Relaxed structures from a DFT study of monolayer GaSe on a polar monolayer of α-In2Se3-type In2Te3; 2×2 on √3×√3 cells, rotated by 30°, the polar layer strained to fit

They can include metastable forms, forms that only their symmetry keeps from distorting, and reference structures, such as a clean host or a free molecule. Many lattices were held, and may come from another functional.

A free-standing sheet (2 In and 3 Te atoms), relaxed in r2SCAN+rVV10:
5
Lattice="3.7509 -2.1656 0 3.7509 2.1656 0 0 0 22" pbc="T T F"
Te 0 0 7.329
In 2.501 0 8.688
Te 2.501 0 11.408
In 5.001 0 13.208
Te 0 0 14.671

A free-standing sheet (2 In and 3 Te atoms), relaxed in rev-vdW-DF2:
5
Lattice="3.7827 -2.184 0 3.7827 2.184 0 0 0 22" pbc="T T F"
Te 0 0 7.304
In 2.522 0 8.677
Te 2.522 0 11.426
In 5.044 0 13.219
Te 0 0 14.697

A free-standing sheet (8 Ga, 6 In, 8 Se and 9 Te atoms), loosely relaxed in rev-vdW-DF2:
31
Lattice="6.5519 -3.7827 0 6.5519 3.7827 0 0 0 30" pbc="T T F"
Te 8.733 -2.52 7.112
Te 6.555 1.263 7.112
Te 10.92 1.257 7.112
In 0 0 8.488
In 4.368 0 8.48
In 8.736 0 8.487
Te 0 0 11.243
Te 4.368 0 11.228
Te 8.736 0 11.242
In 6.553 -1.262 13.029
In 10.92 -1.26 13.029
In 8.735 2.521 13.029
Te 4.368 -2.511 14.513
Te 2.193 1.256 14.513
Te 6.543 1.255 14.513
Se 4.368 0 18.044
Se 7.627 -1.881 18.079
Se 10.92 -0.02 18.079
Se 7.661 1.901 18.079
Ga 3.293 -1.89 19.254
Ga 0 0 19.263
Ga 6.542 0.014 19.254
Ga 3.268 1.876 19.254
Ga 3.287 -1.891 21.706
Ga 0 0 21.712
Ga 6.546 0.009 21.706
Ga 3.271 1.882 21.706
Se 7.638 -1.885 22.887
Se 4.368 0 22.899
Se 10.917 -0.008 22.887
Se 7.652 1.893 22.887

A free-standing sheet (8 Ga, 6 In, 8 Se and 9 Te atoms), loosely relaxed in rev-vdW-DF2:
31
Lattice="6.5519 -3.7827 0 6.5519 3.7827 0 0 0 30" pbc="T T F"
Te 2.187 -1.259 7.114
Te 6.549 -1.259 7.114
Te 4.368 2.518 7.114
In 8.732 -2.52 8.487
In 6.556 1.263 8.487
In 10.92 1.257 8.487
Te 8.728 -2.517 11.24
Te 6.56 1.265 11.24
Te 10.92 1.252 11.24
In 0 0 13.043
In 4.368 0 13.008
In 8.736 0 13.042
Te 2.202 -1.25 14.514
Te 6.533 -1.25 14.514
Te 4.368 2.501 14.514
Se 4.368 0 18.043
Se 7.661 -1.901 18.077
Se 10.919 0.02 18.077
Se 7.627 1.881 18.077
Ga 3.269 -1.876 19.252
Ga 0 0 19.26
Ga 6.542 -0.014 19.252
Ga 3.293 1.89 19.252
Ga 3.271 -1.882 21.704
Ga 0 0 21.71
Ga 6.546 -0.009 21.704
Ga 3.286 1.891 21.704
Se 7.652 -1.893 22.885
Se 4.368 0 22.898
Se 10.917 0.008 22.885
Se 7.638 1.885 22.885

A free-standing sheet (8 Ga, 6 In, 8 Se and 9 Te atoms), relaxed in r2SCAN+rVV10:
31
Lattice="6.4967 -3.7509 0 6.4967 3.7509 0 0 0 30" pbc="T T F"
Te 0 0 7.112
Te 4.331 0 7.134
Te 8.662 0 7.111
In 6.505 -1.255 8.478
In 10.828 -1.241 8.478
In 8.654 2.496 8.478
Te 2.167 -1.249 11.2
Te 6.495 -1.249 11.2
Te 4.331 2.499 11.2
In 8.647 -2.491 12.998
In 10.828 1.232 12.998
In 6.513 1.259 12.998
Te 4.331 0 14.429
Te 0 0 14.482
Te 8.662 0 14.483
Se 7.58 -1.876 18.112
Se 10.828 0 18.112
Se 7.579 1.875 18.112
Se 4.331 0 18.178
Ga 9.736 -1.859 19.296
Ga 0 0 19.279
Ga 6.515 0 19.296
Ga 9.735 1.86 19.296
Ga 9.739 -1.864 21.727
Ga 0 0 21.717
Ga 6.51 0 21.727
Ga 9.738 1.865 21.727
Se 7.577 -1.88 22.894
Se 4.331 0 22.867
Se 10.833 0 22.894
Se 7.577 1.879 22.894

A free-standing sheet (8 Ga, 6 In, 8 Se and 9 Te atoms), loosely relaxed in rev-vdW-DF2:
31
Lattice="6.5519 -3.7827 0 6.5519 3.7827 0 0 0 30" pbc="T T F"
Te 2.186 -1.26 7.079
Te 6.55 -1.26 7.079
Te 4.368 2.52 7.079
In 0 0 8.555
In 4.368 0 8.56
In 8.736 0 8.555
Te 8.733 -2.52 10.35
Te 6.555 1.263 10.35
Te 10.92 1.257 10.35
In 8.732 -2.52 13.102
In 6.556 1.263 13.102
In 10.92 1.256 13.102
Te 2.193 -1.256 14.479
Te 6.543 -1.256 14.479
Te 4.368 2.512 14.479
Se 7.661 -1.901 18.11
Se 4.368 0 18.076
Se 10.92 0.02 18.11
Se 7.627 1.881 18.11
Ga 3.268 -1.877 19.285
Ga 0 0 19.294
Ga 6.543 -0.014 19.285
Ga 3.292 1.891 19.285
Ga 3.272 -1.883 21.738
Ga 0 0 21.744
Ga 6.547 -0.007 21.738
Ga 3.285 1.891 21.738
Se 7.651 -1.892 22.919
Se 4.368 0 22.93
Se 10.917 0.007 22.919
Se 7.639 1.885 22.919

A free-standing sheet (8 Ga, 6 In, 8 Se and 9 Te atoms), loosely relaxed in rev-vdW-DF2:
31
Lattice="6.5519 -3.7827 0 6.5519 3.7827 0 0 0 30" pbc="T T F"
Te 0 0 7.08
Te 4.368 0 7.092
Te 8.736 0 7.08
In 8.733 -2.52 8.562
In 6.555 1.263 8.562
In 10.92 1.257 8.562
Te 6.556 -1.263 10.355
Te 10.92 -1.256 10.355
Te 8.732 2.519 10.355
In 6.568 -1.27 13.107
In 10.919 -1.242 13.107
In 8.72 2.512 13.107
Te 4.368 0 14.438
Te 0 0 14.504
Te 8.736 0 14.506
Se 7.644 -1.891 18.09
Se 4.368 0 18.147
Se 10.92 0 18.09
Se 7.644 1.891 18.09
Ga 9.82 -1.879 19.293
Ga 0 0 19.277
Ga 6.567 0 19.293
Ga 9.82 1.878 19.293
Ga 9.823 -1.884 21.744
Ga 0 0 21.733
Ga 6.561 0 21.744
Ga 9.823 1.884 21.744
Se 7.641 -1.896 22.928
Se 4.368 0 22.909
Se 10.925 0 22.928
Se 7.641 1.896 22.928

A free-standing sheet (8 Ga, 6 In, 8 Se and 9 Te atoms), relaxed in r2SCAN+rVV10:
31
Lattice="6.4967 -3.7509 0 6.4967 3.7509 0 0 0 30" pbc="T T F"
Te 8.661 -2.5 7.095
Te 10.828 1.249 7.095
Te 6.498 1.251 7.095
In 6.498 -1.251 8.559
In 10.828 -1.249 8.559
In 8.661 2.5 8.559
Te 4.331 0 10.342
Te 0 0 10.367
Te 8.662 0 10.366
In 0 0 13.09
In 4.331 0 13.059
In 8.662 0 13.089
Te 4.331 -2.483 14.439
Te 2.181 1.242 14.439
Te 6.482 1.241 14.439
Se 4.331 0 18.124
Se 7.564 -1.866 18.152
Se 10.828 -0.018 18.152
Se 7.595 1.884 18.152
Ga 3.263 -1.876 19.307
Ga 0 0 19.313
Ga 6.489 0.013 19.307
Ga 3.241 1.862 19.307
Ga 3.257 -1.875 21.739
Ga 0 0 21.744
Ga 6.492 0.008 21.739
Ga 3.244 1.867 21.739
Se 7.575 -1.87 22.901
Se 4.331 0 22.911
Se 10.826 -0.007 22.901
Se 7.587 1.877 22.901

A free-standing sheet (8 Ga, 6 In, 8 Se and 9 Te atoms), relaxed in rev-vdW-DF2:
31
Lattice="6.5519 -3.7827 0 6.5519 3.7827 0 0 0 30" pbc="T T F"
Te 0 0 7.113
Te 4.368 0 7.142
Te 8.736 0 7.112
In 6.563 -1.267 8.495
In 10.919 -1.248 8.495
In 8.725 2.515 8.495
Te 2.19 -1.257 11.248
Te 6.546 -1.257 11.248
Te 4.368 2.515 11.248
In 8.714 -2.508 13.04
In 10.919 1.235 13.04
In 6.575 1.273 13.04
Te 0 0 14.546
Te 4.368 0 14.475
Te 8.736 0 14.549
Se 7.644 -1.892 18.05
Se 10.92 0 18.05
Se 7.643 1.892 18.05
Se 4.368 0 18.121
Ga 0 0 19.239
Ga 9.818 -1.873 19.257
Ga 6.573 -0.001 19.257
Ga 9.817 1.874 19.257
Ga 9.822 -1.88 21.707
Ga 0 0 21.697
Ga 6.565 -0.001 21.707
Ga 9.821 1.88 21.707
Se 7.642 -1.896 22.894
Se 4.368 0 22.865
Se 10.925 0.001 22.894
Se 7.641 1.896 22.894

A free-standing sheet (8 Ga, 6 In, 8 Se and 9 Te atoms), relaxed in rev-vdW-DF2:
31
Lattice="6.5519 -3.7827 0 6.5519 3.7827 0 0 0 30" pbc="T T F"
Te 8.734 -2.521 7.094
Te 6.553 1.262 7.094
Te 10.92 1.259 7.094
In 6.554 -1.262 8.572
In 10.92 -1.259 8.572
In 8.734 2.521 8.572
Te 4.368 0 10.344
Te 0 0 10.376
Te 8.736 0 10.375
In 0 0 13.13
In 4.368 0 13.089
In 8.736 0 13.129
Te 4.368 -2.499 14.492
Te 2.203 1.25 14.492
Te 6.532 1.25 14.492
Se 7.626 -1.881 18.097
Se 4.368 0 18.064
Se 10.919 -0.02 18.097
Se 7.662 1.901 18.097
Ga 3.293 -1.89 19.272
Ga 0 0 19.28
Ga 6.542 0.015 19.272
Ga 3.268 1.876 19.272
Ga 3.288 -1.891 21.724
Ga 0 0 21.729
Ga 6.546 0.01 21.724
Ga 3.27 1.881 21.724
Se 7.637 -1.885 22.905
Se 4.368 0 22.918
Se 10.917 -0.009 22.905
Se 7.653 1.894 22.905

A free-standing sheet (2 In and 3 Te atoms), relaxed in optB86b-vdW:
5
Lattice="3.7733 -2.1785 0 3.7733 2.1785 0 0 0 22" pbc="T T F"
Te 0 0 7.304
In 2.516 0 8.68
Te 2.516 0 11.426
In 5.031 0 13.218
Te 0 0 14.696

A free-standing sheet (8 Ga, 6 In, 8 Se and 9 Te atoms), relaxed in optB86b-vdW:
31
Lattice="6.5355 -3.7733 0 6.5355 3.7733 0 0 0 30" pbc="T T F"
Te 0 0 7.116
Te 4.357 0 7.145
Te 8.714 0 7.115
In 6.546 -1.264 8.501
In 10.892 -1.245 8.501
In 8.703 2.509 8.501
Te 2.185 -1.254 11.25
Te 6.529 -1.254 11.25
Te 4.357 2.508 11.25
In 8.692 -2.502 13.041
In 10.892 1.232 13.041
In 6.558 1.27 13.041
Te 0 0 14.548
Te 4.357 0 14.478
Te 8.714 0 14.551
Se 7.625 -1.887 18.046
Se 10.893 0 18.046
Se 7.624 1.887 18.046
Se 4.357 0 18.119
Ga 0 0 19.238
Ga 9.793 -1.868 19.256
Ga 6.557 -0.001 19.256
Ga 9.792 1.868 19.256
Ga 9.797 -1.874 21.701
Ga 0 0 21.691
Ga 6.549 -0.001 21.701
Ga 9.796 1.875 21.701
Se 7.623 -1.892 22.891
Se 4.357 0 22.862
Se 10.898 0.001 22.891
Se 7.622 1.891 22.891

A free-standing sheet (8 Ga, 6 In, 8 Se and 9 Te atoms), relaxed in optB86b-vdW:
31
Lattice="6.5355 -3.7733 0 6.5355 3.7733 0 0 0 30" pbc="T T F"
Te 8.712 -2.515 7.1
Te 6.537 1.259 7.1
Te 10.893 1.256 7.1
In 6.538 -1.259 8.579
In 10.893 -1.255 8.579
In 8.712 2.514 8.579
Te 4.357 0 10.349
Te 0 0 10.382
Te 8.714 0 10.381
In 0 0 13.132
In 4.357 0 13.091
In 8.714 0 13.132
Te 4.357 -2.493 14.497
Te 2.198 1.247 14.497
Te 6.516 1.246 14.497
Se 7.606 -1.876 18.091
Se 4.357 0 18.058
Se 10.892 -0.021 18.091
Se 7.643 1.897 18.091
Ga 3.286 -1.886 19.268
Ga 0 0 19.277
Ga 6.526 0.016 19.268
Ga 3.259 1.87 19.268
Ga 3.28 -1.886 21.716
Ga 0 0 21.721
Ga 6.529 0.01 21.716
Ga 3.262 1.876 21.716
Se 7.618 -1.88 22.899
Se 4.357 0 22.913
Se 10.89 -0.009 22.899
Se 7.634 1.889 22.899
